Calculations on Ta$_{3}$W$_{2}$C$_{5}$ (No. 166) ((0001) biaxial strain, ε = -1.5%) with DFT (PBEsol) yield a V/N of 10.5 Å³/atom.

Calculations on CuLi2RbS2 (P-6m2) with SevenNet-0 (machine-learned potential) (remark: without LO-TO splitting) yield a maximum zone-center phonon frequency (no LO-TO splitting) of 311 1/cm.